First-principles data

Compound  Symmetry  Case  Method  Density of states within about 0.4 eV of the Fermi level [states/eV per atom]
bcc vanadium  -  lithium at a substitutional site, 1/32 substitution  r2SCAN+D3(BJ)-ATM  1.502
Ca2Pd4InSb3  P-4m2  neutral In-on-Pd antisite (site 3 of 3), 30-atom cell  HISS  0.355